Q: What does r2SCAN with HSE06 band edges give for a vacancy on the Na sublattice in hexagonal BaH$_3$NaPd (P6$_3$/mmc)?
A: The trap level E$_t$ − E$_v$ (+/0) is 0.61 eV, the trap depth E$_c$ − E$_t$ (+/0) is 1.73 eV, the trap level E$_t$ − E$_v$ (0/-) is 0.69 eV and the trap depth E$_c$ − E$_t$ (0/-) is 1.66 eV.

Task: estimate the r2SCAN with HSE06 band edges result for antisite Sb on the Bi sublattice in monoclinic Bi$_2$CuO$_6$Sb (P2$_1$/c).
Answer: trap level E$_t$ − E$_v$ (+/0) 0.75 eV, trap depth E$_c$ − E$_t$ (+/0) 2.12 eV, trap level E$_t$ − E$_v$ (0/2-) 2.08 eV and trap depth E$_c$ − E$_t$ (0/2-) 0.79 eV

Task: estimate the hybrid DFT (HSE06) result for Zr on Sc's site in ScGa3N4 (Cm).
Answer: trap level E$_t$ − E$_v$ (+/0) 3.36 eV and trap depth E$_c$ − E$_t$ (+/0) 0.03 eV

Task: estimate the hybrid DFT (HSE06) result for a S self-interstitial in monoclinic Cd$_2$HgS$_3$ (Cc).
Answer: trap level E$_t$ − E$_v$ (2+/+) 0.45 eV, trap depth E$_c$ − E$_t$ (2+/+) 1.07 eV, trap level E$_t$ − E$_v$ (+/0) 0.59 eV and trap depth E$_c$ − E$_t$ (+/0) 0.93 eV

Q: What does r2SCAN+rVV10 with HSE06 band edges give for Sm on Na's site in Na3SmBr6 (R-3) (site 6c at 0 0 0.31) (remark: 4f levels left out)?
A: The trap level E$_t$ − E$_v$ (2+/+) is 3.38 eV, the trap depth E$_c$ − E$_t$ (2+/+) is 2.21 eV, the trap level E$_t$ − E$_v$ (+/0) is 4.64 eV, the trap depth E$_c$ − E$_t$ (+/0) is 0.95 eV, the trap level E$_t$ − E$_v$ (0/-) is 5.41 eV and the trap depth E$_c$ − E$_t$ (0/-) is 0.18 eV.

Task: estimate the hybrid DFT (HSE06) result for an O self-interstitial in monoclinic Nb$_2$O$_{13}$Se$_4$ (Pc) (remark: further charges may be stable).
Answer: trap level E$_t$ − E$_v$ (0/2-) 2.30 eV and trap depth E$_c$ − E$_t$ (0/2-) 1.41 eV

Task: estimate the r2SCAN with HSE06 band edges result for Ge vacancy in GeSi7 (P-43m).
Answer: trap level E$_t$ − E$_v$ (+/0) 0.10 eV, trap depth E$_c$ − E$_t$ (+/0) 0.86 eV, trap level E$_t$ − E$_v$ (0/-) 0.75 eV and trap depth E$_c$ − E$_t$ (0/-) 0.22 eV

Task: estimate the r2SCAN+rVV10 with HSE06 band edges result for Nd on Ge's site in Ge2SeS (Pmc21) (site 2a at 0 0.11 0) (remark: 4f levels left out).
Answer: trap level E$_t$ − E$_v$ (+/-) 1.10 eV and trap depth E$_c$ − E$_t$ (+/-) 0.46 eV

Task: estimate the DD-RSH-CAM result for interstitial Ta in monoclinic HfO2 (P21/c).
Answer: trap level E$_t$ − E$_v$ (5+/4+) 2.80 eV, trap depth E$_c$ − E$_t$ (5+/4+) 4.06 eV, trap level E$_t$ − E$_v$ (4+/3+) 3.68 eV, trap depth E$_c$ − E$_t$ (4+/3+) 3.19 eV, trap level E$_t$ − E$_v$ (3+/2+) 4.02 eV and trap depth E$_c$ − E$_t$ (3+/2+) 2.85 eV

Task: estimate the r2SCAN+rVV10 with HSE06 band edges result for a vacancy on the Bi sublattice in orthorhombic Ba$_2$Bi$_2$Zn (Ibam) (remark: further charges may be stable).
Answer: trap level E$_t$ − E$_v$ (+/0) 0.53 eV and trap depth E$_c$ − E$_t$ (+/0) 0.02 eV

Q: What does hybrid DFT (HSE06) give for S-site P in 4H-S$_2$Sn (P6$_3$mc) (crystallographic site 2a located at 0, 0, 0.12) (remark: further charges may be stable)?
A: The trap level E$_t$ − E$_v$ (3+/-) is 1.22 eV and the trap depth E$_c$ − E$_t$ (3+/-) is 0.93 eV.

Task: estimate the r2SCAN+rVV10 with HSE06 band edges result for Se-site N in tetragonal ordered SrSe$_{0.75}$S$_{0.25}$ (P4/mmm) (Wyckoff position 2g (0, 0, 0.25)).
Answer: trap level E$_t$ − E$_v$ (+/0) 0.38 eV, trap depth E$_c$ − E$_t$ (+/0) 2.72 eV, trap level E$_t$ − E$_v$ (0/-) 1.46 eV and trap depth E$_c$ − E$_t$ (0/-) 1.64 eV